Computed values

Pb₄C₃Ge (Amm2), (010) in-plane biaxial strain of -2% by PET-MAD-S 1.6 (machine-learned potential) -> total energy per atom referenced to zero strain 6.825 meV per atom, mean in-plane stress σ∥ (positive = tensile) -2.543 GPa
InGaN₂ (indium gallium nitride) (P3m1), -3% uniaxial strain parallel to [112̄0] by SevenNet-l3i5 (machine-learned potential) -> total energy per atom referenced to zero strain 7.036 meV per atom, stress along the uniaxial loading direction (positive for tension) -5.490 GPa
Ti₃VWC₅ (titanium vanadium tungsten carbide) (R3m), +4.5% [0001]/[11̄00] shear strain by GFN1-xTB (tight binding) -> total energy per atom referenced to zero strain 9.780 meV per atom, shear stress 7.448 GPa
HfTi4N5 (I4/m), +3% uniaxial strain along [001] by GFN1-xTB (tight binding) -> total energy per atom referenced to zero strain 8.017 meV per atom, stress along the uniaxial loading direction (positive for tension) 8.097 GPa